At the GGA-PBEsol level, Ga substituting for Ge in Ge3Si3N8 (space group P-6) (1 in 6) (remark: doubtful: the moment doesn't fit the electron count, so bands are partly filled on this k-mesh) shows a net spin moment of the cell of 0.846 μB and a largest spin moment on one atom of 0.184 μB. At the r²SCAN level, the neutral V_As defect (site 1 of 2) in Ga5P2As3 (space group Cm, monoclinic) (30-atom supercell) (remark: doubtful: the moment doesn't fit the electron count, so bands are partly filled on this k-mesh) shows a net spin moment of the cell of 0.885 μB and a largest spin moment on one atom of 0.177 μB.